polar o-Hf<sub>0.5</sub>Zr<sub>0.5</sub>O<sub>2</sub> with 12.5% of the cations replaced by Ti, (001) film, -2% biaxial strain, one Hf<sub>14</sub>Zr<sub>14</sub>Ti<sub>4</sub>O<sub>64</sub> SQS, lowest-barrier unconstrained switching path found, 32 f.u.
functional: r2SCAN+rVV10
remark: not checked against measurements; the path passes a structure below both polar states
ferroelectric switching barrier: 22.7 meV per formula unit

reaction Rh(EtCp)(chd)* → Rh(cyclo[C(CHCH3)CHCHCHCH])(chd)* + H* on Rh(111) precovered with 5.7 NH per nm², 1.57 nm² cell, chd: 1,3-cyclohexadiene
functional: rev-vdW-DF2
remark: this method missed its lab check on clean surfaces' barriers; the barrier may be too high, as the path starts above the reactants' lowest state
forward barrier E<sub>a</sub>,fwd, referenced to the adsorbed reactant: 1.24 eV

lone Os adatom on TiN(111) with O filling all the sites that the next N layer would occupy
functional: rev-vdW-DF2
remark: the same calculation in r2SCAN+rVV10 missed its lab check on barriers; the adatom is metastable, as it's lower once it enters or rearranges the surface; an idealized termination
lowest hopping diffusion barrier: 0.911 eV

4H-SiC (P63mc) with V on 2.78% of the Si sites (1.3×10²¹ cm⁻³), periodic array of neutral dopants, site beside 4 C (quasi-cubic), at the undoped r2SCAN lattice, site symmetry m, no spin-orbit coupling
functional: TASK on r2SCAN geometries
remark: not checked against measurements; another form is close in energy, and other methods may prefer it
calculated energy gap between the highest occupied and lowest unoccupied bands of the doped cell on the k-point mesh: 0.473 eV